DFT-r2SCAN run on Zr3Ta2AlC2 (P3m1), Ga substituting for Al, 1 in 4 finished: lattice constant a = 3.197 Å, lattice constant c = 14.97 Å, mean distance from the doped site to its 12 nearest neighbours = 3.064 Å, change in volume per atom = -0.132 %
DFT-r2SCAN run on TaVRuAl (F4̄3m) finished: lattice constant a = 6.221 Å, density = 9.930 g/cm³, mean distance to the nearest neighbour = 2.694 Å, shortest distance between two atoms = 2.694 Å
DFT-PBEsol run on TiCo₂Al₂ (R3m) finished: lattice constant a = 2.740 Å, lattice constant c = 30.02 Å
DFT-r2SCAN run on MnGe₂ (I4/mcm) finished: lattice constant a = 5.987 Å, lattice constant c = 5.007 Å